Na6As2S7 (R3); DFT (r2SCAN); net spin moment: 0.00 μB per atom
CsRb(N3)2 (P4/mbm); DFT (r2SCAN); net spin moment: 0.00 μB per atom
Ag3I2Cl (R3m); r²SCAN+D4; net spin moment: 0.00 μB per atom
ZnGaO(AsO4) (C2/c); DFT (r2SCAN); net spin moment: 0.00 μB per atom
Ba4N2ClF (R-3m); r²SCAN+rVV10; net spin moment: 0.00 μB per atom
KCu3S2 (P-3m1); hybrid DFT (HSE06); net spin moment: 0.00 μB per atom
UB2O6 (C2); r²SCAN+rVV10; net spin moment: 0.00 μB per atom
AgCaTeF (P4/nmm); r²SCAN+rVV10; net spin moment: 0.00 μB per atom
BaPdHfS3 (Cmcm); DFT (r2SCAN); net spin moment: 0.00 μB per atom
Na2Pd3Ge5 (Ibam); DFT (r2SCAN); net spin moment: 0.00 μB per atom
MoP3 (P21/m); DFT (r2SCAN); net spin moment: 0.00 μB per atom
LiZr2RhIn2 (P4/mmm); DFT-PBEsol; net spin moment: 0.00 μB per atom
half-Heusler LiInGe; DFT (r2SCAN); net spin moment: 0.00 μB per atom
Th2Pb (P63/mmc); DFT (r2SCAN); net spin moment: 0.00 μB per atom
Ti4In2CN (P-3m1); DFT-PBEsol; net spin moment: 0.00 μB per atom
monoclinic CrS; DFT (r2SCAN); net spin moment: 0.00 μB per atom
PdTeS (Pca21); DFT (r2SCAN); net spin moment: 0.00 μB per atom
Ba2PbHfO6 (R-3); DFT (r2SCAN); net spin moment: 0.00 μB per atom
TiGeTe6 (C2/m); r²SCAN+D4; net spin moment: 0.00 μB per atom
YPtAs (P63/mmc); r²SCAN+rVV10; net spin moment: 0.00 μB per atom
NbOI2 (C2); DFT (r2SCAN); net spin moment: 0.00 μB per atom
Na5Pt3B (P-62m); DFT (r2SCAN); net spin moment: 0.00 μB per atom
Mo2B2TeSe5 (P3m1); r²SCAN+D4; net spin moment: 0.00 μB per atom
YBeI (P-3m1); r²SCAN+rVV10; net spin moment: 0.08 μB per atom